Simulation summary

A surface O atom (bonded to H and 3 Zn; donating an H bond to O; 1.6 Å below the surface's top heavy atom; one of 4 alike) of hydroxylated wurtzite ZnO(10-10), with 3.0 terminal OH, 3.0 bridging OH and 3.0 H2O per nm² was studied in r²SCAN ΔSCF on r²SCAN+rVV10 geometries, where its vacuum-referenced O 1s core-level binding energy calibrated against one experimental peak equals 536.60 eV, its E_B(O 1s) − E_B(substrate O 1s) equals 1.65 eV, its O 1s core-level shift excluding final-state screening, relative to the same line of the substrate equals 0.81 eV and its final-state term of ΔE_B(O 1s) relative to the substrate peak equals 0.84 eV. Within r²SCAN + Landauer transport, a symmetric Σ5 [001] tilt grain boundary on the (310) plane of CsCl-type RuAl containing S in place of Ru (3.55 solute atoms per nm²) (remark: this method missed its lab check on pure metals' clean boundaries; the solute changed the boundary's structure; may not be converged) is found to have an excess specific resistance relative to the clean boundary of 0.040 fΩ m², an ASR (area-specific resistance) of 2.43 fΩ m², a mean electron reflection probability of 76.1 % and an area-normalized Landauer conductance of 0.3128 ×10¹⁵ S/m².